* Ti diffusion along the coincidence interface of Ru(0001) with O-terminated α-quartz SiO2(0001), commensurate 13:4 interface supercell, rotated 13.9°, SiO2 strained -0.9%/-0.9%: RPBE (remark: the same calculation in r2SCAN missed its lab check; an idealized interface; may depend on the cell's width; metastable, as the host can rebuild around the defect) segregation energy from the Ru lattice interior, most stable bulk site as reference (negative = stable segregation) -2.80 eV
* Cu diffusion along the coincidence interface of Ru(0001) with Ti(0001), 16:13 lattice match, 13.9° rotation, strains of 2.2% and 2.2% in Ti: DFT (PBEsol) (remark: the same calculation in r2SCAN missed its lab check; an idealized interface; metastable, as the host can rebuild around the defect) segregation energy from the Ru lattice interior, most stable bulk site as reference (negative = stable segregation) -0.61 eV
* Al diffusion along the (11-21)[1-100] symmetric tilt grain boundary in hcp Ru: RPBE (remark: the same calculation in r2SCAN missed its lab check) segregation energy from the Ru lattice interior, most stable bulk site as reference (negative = stable segregation) -0.53 eV